Simulation summary

With PET-MAD-S 1.6 (machine-learned potential), we obtain for rhombohedral Zr2CN [R-3m] (biaxial ε∥ = +0.5%, (0001) plane) a V/N of 13 Å³ per atom.
Calculations on orthorhombic TaV4RuO12 [Cmmm] with PET-OMat-S (machine-learned potential) (remark: without LO-TO splitting) yield a maximum zone-center phonon frequency (no LO-TO splitting) of 832 cm-1.
With HSE03, we obtain for a free-standing 2D crystal of NiO (remark: doubtful: the cells may be in different spin or electronic states, so their differences needn't come from the stated change) a highest spin moment of any atom of 0.978 μB.
With PBEsol, we obtain for orthorhombic SnPb [Pmma] a mass per unit volume of 7.108 g/cm3, a ⟨dNN⟩ of 2.888 angstrom, an a-axis length of 4.734 angstrom, a unit-cell parameter b of 4.768 angstrom, a lattice parameter c of 6.748 angstrom and an average Pb-site bond length (4 nearest neighbors) of 2.940 angstrom.
Calculations on rhombohedral Al3Ti2 [R-3m] with LAK (remark: doubtful: it includes the strain energy of another functional's geometry) yield a formation enthalpy of -0.2 eV per atom.
With LDA, we obtain for trigonal HfSSe [P3m1] (ε_[0001] = +4.5%, uniaxial) a calculated energy band gap of 0.3 eV.
With WC, we obtain for a free-standing 2D crystal of Pt3SSe5 a calculated energy band gap of 1.4 eV.
Calculations on hexagonal Pt2Ge [P6_3/mmc] with PBE yield a mass per unit volume of 16.01 g/cm3, a ⟨dNN⟩ of 2.594 angstrom, an a-axis length of 4.235 angstrom, a lattice parameter c of 6.179 angstrom and a d_avg (Pt site to first-shell neighbours) of 2.870 angstrom.
With PBE+D3(BJ), we obtain for cubic BSb a mean clamped-ion dielectric constant of 11.19, a directionally averaged long-wavelength refractive index of 3.345 and a birefringence (ne − no) of 0.000.
Calculations on SiSn [R3m] with SCAN yield a near-Fermi-level density of states (DOS, window half-width ≈ 0.2 eV) of 0.116 states/eV per atom.
Calculations on tetragonal Ni2LuSi2 [I4/mmm] (biaxial ε∥ = -1%, (001) plane) with PET-MAD-S 1.6 (machine-learned potential) yield a total energy per atom referenced to zero strain of 1.728 meV atom⁻¹ and an average in-plane stress (tensile positive) of -1.991 GPa.
Calculations on rhombohedral ordered Ga0.5Al0.5P [R3m] (keeping the GaAlAs2 lattice) with PET-MAD-S 1.6+D3(BJ) (machine-learned potential) yield a lowest zone-center optical phonon frequency (negative if imaginary) of 101.0 cm-1.